Si(CH3)3 adsorbed on Cu(111)
functional: optB88-vdW//rev-vdW-DF2
remark: the same calculation in rev-vdW-DF2 missed its lab check
formation energy (against CH4(g), SiH4(g) and H2(g)): 0.16 eV

gaseous GaHBr, name: bromohydridogallium
functional: binary-encounter-Bethe (BEB) theory on Hartree-Fock orbitals with an ωB97M-V threshold
remark: not checked against measurements
total electron-impact ionization cross section at 70 eV: 7.71 Å²
total electron-impact ionization cross section at 100 eV: 7.24 Å²
total electron-impact ionization cross section at 200 eV: 5.56 Å²
total electron-impact ionization cross section at 500 eV: 3.31 Å²
total electron-impact ionization cross section at 1000 eV: 2.06 Å²

amorphous Si3N4 with 4.3 NH2 and 4.3 NH per nm², reaction Mo(CO)6 → Mo(CO)5* + CO at a full inhibitor layer of benzotriazole (bound by benzotriazole + NH2* → C6H4N3* + NH3; 3.4 per nm²), less one molecule per cell,, 1.16 nm² cell
functional: optB88-vdW//r2SCAN+rVV10
remark: not checked against measurements; its edge-sharing tetrahedra may be unusually reactive; one patch of a glass that a learned potential made; the slab has a lower form
transition-state energy (relative to the separated reactants): 0.61 eV
activation barrier (from the adsorbed state): 1.50 eV
shift of the transition-state energy by the inhibitor (inhibited less uninhibited surface, each at its best site): 0.18 eV
reaction energy (from the separated reactants to the adsorbed products): 0.32 eV
reaction energy (from the separated reactants to the separated products): 0.03 eV

gas-phase reaction Sc(SiH3)3 → Sc(SiH3)2 + SiH3
functional: a collision-limit estimate on r2SCAN-D4//PBE0-D3(BJ)
remark: not checked against measurements
log10 of an upper bound on the high-pressure rate constant in s⁻¹ (200 °C): -5.7
log10 of an upper bound on the high-pressure rate constant in s⁻¹ (300 °C): -1.7
log10 of an upper bound on the high-pressure rate constant in s⁻¹ (400 °C): 1.0

aqueous cleavage of the Hf-O bond of Hf(OH)3-OTi(OH)3 (a cluster model of doped or mixed HfO2) by HF, 3 further explicit waters, etchant at 1 mol/L, a path on which the metal first binds the new group
functional: ωB97M-V/SMD//B3LYP-D4
remark: this method missed its lab check; the change with temperature is unreliable; the metal has fewer neighbors than in many solids, so may react far more easily than its film; the metal may hold too few waters; ωB97M-V's barriers on metals are below measured ones; forms with a further bridge, which can be much lower, were left out
Gibbs energy barrier at 80 °C (largest rise from the reactants or any minimum reached first): 70.9 kJ/mol
log10 of the Eyring rate per bond in s⁻¹ (80 °C, 1 mol/L of etchant): 2.4

CuAu-I AlAs₂Ga, titanium substituting for gallium, an ordered alloy, with the pure elements as reservoirs
functional: r2SCAN with HSE06 band edges
remark: not checked against measurements
formation energy with Fermi level in mid gap: 0.43 eV
most stable charge with Fermi level in mid gap: 0.00 e

bare W(110), ordered monolayer of the phosphonic acid C8H19O3P (R-PO(OH)2 → RPO3* + H2, R = octyl)
functional: optB88-vdW on rev-vdW-DF2 geometries
remark: not checked against measurements; a small difference, which magnifies errors
reaction energy per added molecule (on going from 3.54 to 4.04 per nm², negative if favourable): -4.6 eV
reaction energy per added molecule (on going from 4.04 to 4.72 per nm², negative if favourable): -4.9 eV

amorphous SiO₂ (low density), one H2O molecule, at one cell's bottleneck, centred 3.02 Å from the nearest atom of the undisturbed glass, closest contact H to O 2.19 Å
functional: rev-vdW-DF2 on r2SCAN+rVV10 geometries
remark: not checked against measurements; the glass is a bond-switching model; what the saddle joins is unconfirmed; a lower path may be missing; the top is approximate, as no saddle converged
barrier to permeation (highest point of the easiest path through the glass, relative to the free gas): -0.22 eV
barrier to diffusion (highest point of the easiest path through the glass, relative to the lowest site): 0.18 eV

O interstitial in 2:3:1 (In:Ga:Zn) amorphous In-Ga-Zn oxide, charge -2, as an oxide ion, with O bonded to Ga at 1.88 Å, Ga at 1.93 Å, In at 2.29 Å, In at 2.44 Å
functional: DFT-r2SCAN
remark: a learned potential made the glass
highest harmonic wavenumber of the defect's atoms, with the host held: 600 cm-1
Bader charge of that O: -1.33 e

TiN [Fm-3m], in biaxial tension in (111), equal strains in the plane, free along its normal
functional: DFT-r2SCAN
remark: past the first instability in r2SCAN
strain normal to the plane (at 20% biaxial strain): -16.6 %

surface decomposition of CH₃Br* to CH₃* + Br* on the Si termination of NbSi₂(101̄2)
functional: harmonic transition-state theory on r2SCAN+rVV10//rev-vdW-DF2
remark: the same calculation in rev-vdW-DF2 missed its lab check on barriers
log10 of the forward rate constant in s⁻¹ (200 °C): 5.5
log10 of the forward rate constant in s⁻¹ (300 °C): 6.8
log10 of the forward rate constant in s⁻¹ (400 °C): 7.8
log10 of the backward rate constant in s⁻¹ (300 °C, per site at unit coverages): -11.2
log10 of the reaction probability per collision from the gas (300 °C): -3.9

reaction Mo(acac)* → Mo(CH3C(O)CHC(CH2)O)* + H* on Mo(111), acac: acetylacetonate
functional: optB88-vdW//rev-vdW-DF2
remark: the same calculation in rev-vdW-DF2 missed its lab check
activation barrier from the adsorbed reactant: 0.52 eV